NiSrTeO6 (P312); SCAN+rVV10; calculated band gap: 1.87 eV
InAg3Ga4S8 (P4/m); PBEsol (remark: doubtful: the cell and its end members may not have kept one structure); energy of mixing from InGaS2 and AgGaS2 in the I4/mcm structure: 20.22 meV/atom
BiAg2NaBr6 (R3), Ca replacing Na (Ca_Na), 1 in 4; WC (remark: doubtful: it includes the strain energy of another functional's geometry); substitution energy: -0.59 eV
AuKRbAs (Ama2); vdW-DF3-opt1; mean electron effective mass: 0.33 m_e
InFe2Hf3 (P4/mmm); HSE06 (remark: doubtful: it includes the strain energy of another functional's geometry); formation energy: 0.05 eV/atom
Hg5BeTe6 (Cm), Ag replacing Hg (Ag_Hg) (site 1 of 3), 1 in 15; PET-OMat-S+D3(BJ) (machine-learned potential); substitution energy: 0.24 eV
Pb7Ga2 (P-31m); LAK; volume: 32.4 Å³/atom
AlTi2BaO6 (Cm); r²SCAN; lattice constant a: 9.138 Å; lattice constant b: 5.620 Å; lattice constant c: 5.305 Å
CdZn2Mg3S3Se3 (Cm); HSE06; formation energy: -1.15 eV/atom
CuCoRu(10-10) slab (P-3m1), 8.9 Å film; HSE06; calculated band gap: 0.00 eV
HfZrS2Se2 (P2/m), neutral Hf vacancy (next to 2 S and 4 Se), 24-atom cell, from the pure elements; rVV10; formation energy: 6.79 eV
BeAg2I4 (I-42m); LDA; mean electron effective mass: 0.23 m_e
AlGa3Mg2O8 (R3m), neutral O vacancy defect (Vac_O) (next to 1 Al and 3 Ga), 28-atom cell; HSE06; calculated widest gap near the Fermi level: 2.109 eV; calculated gap between filled and empty levels: 2.109 eV
stannite-type CdCu2GeTe4, Mn replacing Cd (Mn_Cd), 1 in 5; LDA (remark: doubtful: the moment doesn't fit the electron count, so bands are partly filled on this k-mesh); net spin moment of the cell: 4.739 μB; largest spin moment on one atom: 4.476 μB
NiLuLiGe (F-43m); PBEsol (remark: without LO-TO splitting); highest zone-center phonon frequency: 408 cm-1
In2IrBa(001) slab (Cmcm), 8.1 Å film; r²SCAN; mean distance to the nearest neighbour: 2.801 Å; distance between the film's outermost nuclei: 6.834 Å; shortest distance between two atoms: 2.683 Å
211 MAX phase vanadium aluminum carbide, Br replacing C (Br_C), 1 in 8; r²SCAN; substitution energy: 5.94 eV
Cs2PdHgCl6 (I4/mmm), (100) surface, 14.8 Å film; LDA; calculated smallest direct gap: 1.232 eV
Al2AuSc3, (110) slab, about 10 Å thick, with Ga for the outermost Al; HSE06 (remark: doubtful: this k-mesh is coarse for a metal); work function: 3.90 eV
ScNbO4 (C2/c), (010) surface, 5.2 Å film; HSE06 (remark: doubtful: the cells may differ in a second way, such as a distortion that only some of them made, so their differences needn't come from the stated change); electron affinity: 2.34 eV
B2 InRh, Sn replacing Rh (Sn_Rh), 1 in 16; HSE06; substitution energy: 3.66 eV
NiCa6As2 (P-62m), neutral Ni-on-As antisite defect (Ni_As), 27-atom cell; HSE06; density of states within about 0.4 eV of the Fermi level: 0.387 states/eV per atom
Sc8C3NS3 (R-3m), Hf replacing Sc (Hf_Sc) (6-fold site), 1 in 16; HSE06; density of states within about 0.4 eV of the Fermi level: 0.227 states/eV per atom
Fe3As (P6_3/mmc); PBEsol; net magnetic moment: 1.48 μB/atom